DFT results

MoSSe [Cm] / DFT (LDA) (remark: doubtful: it includes the strain energy of another functional's geometry) / E_form -0.89 eV atom⁻¹
3R-molybdenum disulphide / vdW-DF2 / E_form -0.99 eV atom⁻¹ [observed: MoS2 (P63/mmc): formation enthalpy -275.4 kJ/mol (298 K)]
C11b Hf2Cu / DFT (LDA) / E_form -0.17 eV atom⁻¹
orthorhombic lithium metagermanate [Cmc21] / RPBE (remark: doubtful: it includes the strain energy of another functional's geometry) / E_form -1.80 eV atom⁻¹
NaCl-type tin monoselenide / r2SCAN+rVV10 (remark: doubtful: it includes the strain energy of another functional's geometry) / E_form -0.45 eV atom⁻¹ [observed: SnSe (Pnma): formation enthalpy -21.5 kcal/mol (298 K)]
orthorhombic Ga4AlAs5 [Imm2] / PET-MAD-S 1.6 (machine-learned potential) / E_form -0.48 eV atom⁻¹
K2La2ZrSn3O12 [I4mm] / r2SCAN+D3(BJ)-ATM / E_form -2.71 eV atom⁻¹
tetragonal yttria [P-421c] / MACE-MPA-0 (machine-learned potential) / E_form -3.50 eV atom⁻¹ [observed: Y2O3 (Ia-3): formation enthalpy -1905.3 kJ/mol (298 K)]
V2CN [P4/mmm] / DFT-r2SCAN (remark: doubtful: it includes the strain energy of another functional's geometry) / E_form -0.87 eV atom⁻¹
hexagonal AlCu [P-6m2] / DFT-PBEsol (remark: doubtful: it includes the strain energy of another functional's geometry) / E_form -0.13 eV atom⁻¹ [observed: AlCu (C2/m): formation enthalpy -9.8 kcal/mol (298 K)]
trigonal MgZn5O6 [P31m] / PBEsol+D3 (remark: doubtful: it includes the strain energy of another functional's geometry) / E_form -1.77 eV atom⁻¹
tetragonal ZnTi4As4Se [I4/mmm] / DFT-PBEsol / E_form -0.51 eV atom⁻¹
monoclinic HfGeZrTiO8 [P2] / DFT-PBE / E_form -2.87 eV atom⁻¹
tetragonal FeCu3 [P4/mmm] / DFT-PBE / E_form 0.08 eV atom⁻¹
ZnCd3P8 [C222] / PET-OMAD-S (machine-learned potential) / E_form -0.12 eV atom⁻¹
hexagonal Mn3Pt [P63/mmc] / DFT (LDA) / E_form -0.25 eV atom⁻¹